First-principles data

Calculations on Al2In (space group P-3m1) (under biaxial strain of -3% in the (0001) plane, other dimensions fixed) with r2SCAN yield a calculated band-gap energy of 0.00 eV.

With rVV10, we obtain for C10H8N2O2S (space group P-1) a calculated band-gap energy of 2.01 eV.

With r2SCAN, we obtain for cubic Hf3N4 (space group I-43d) (biaxially strained by +3% in the (110) plane) a calculated band-gap energy of 1.33 eV. When unstrained Hf3N4 (cubic Th3P4 type, I-43d) is measured, the band gap is 1.8 eV (nearly direct; spectroscopy combined with theory, soft X-ray spectroscopy).

Calculations on ZnAl4As4S (space group R3m) (-3.6% biaxial strain in the (0001) plane) with M05 yield a calculated band-gap energy of 2.83 eV.